Formula & Space group & System & Functional & Result \\
\hline
Sc4GaAl3N8 & Cm & P substituting for N (site 6 of 8), 1 in 24 & DFT-HSE06 & lattice parameter along the a axis 11.89 Å; cell parameter along the b axis 3.330 Å; unit cell dimension c 11.82 Å; average bond length at the dopant site (4 nearest neighbors) 2.397 Å; lattice volume change on a per-atom basis 4.307 % \\
LuCuO$_{2}$ & P6$_{3}$/mmc, #194 & - & DFT-r2SCAN & lattice parameter along the a axis 3.427 Å; unit cell dimension c 11.38 Å \\
antifluorite Mg$_{2}$Ge & - & Co substituting for Mg, 1 in 32 & DFT-r2SCAN & lattice parameter along the a axis 6.346 Å; average bond length at the dopant site (4 nearest neighbors) 2.665 Å; lattice volume change on a per-atom basis -0.977 % \\
ScInN$_{2}$ & P3m1, #156 & Al substituting for Sc (site 2 of 2), 1 in 8 & DFT-r2SCAN & lattice parameter along the a axis 3.541 Å; unit cell dimension c 10.75 Å; average bond length at the dopant site (4 nearest neighbors) 1.940 Å; lattice volume change on a per-atom basis -1.789 % \\